Calculated properties

crystal  case  theory  remark  share of sites most stable in charge state 0 [%]  share of sites most stable in charge state +2 [%]
O vacancy holding two H in amorphous Ga-Zn oxide (Ga:Zn = 1:1)  sample of 8 electron-trapping sites, Fermi energy at the conduction band edge  HSE06 (relaxed in HSE06)  a learned potential made the glass; not checked against measurements  62  38
oxygen vacancy in amorphous InGaZnO4 (cooling rate 3 K/ps)  sample of 31 electron-trapping sites, Fermi energy at the conduction band edge  DD-PBE0  a learned potential made the glass; not checked against measurements  81  19